DFT results

* second transition state in the aqueous cleavage of the Si-O bond of Si(OH)3-OSO2OH (a cluster model of SiO2 in sulfuric acid) by HO2⁻ (keeping its O-O bond), 3 further explicit waters, etchant at 1 mol/L, associative path; at this point: 2 H transfers: ωB97M-V/SMD//B3LYP-D4 WBI of the Si–O bond to the leaving group 0.50, central Si atomic charge (IAO) 1.86 e, partial charge on the leaving oxygen from intrinsic atomic orbital analysis -0.96 e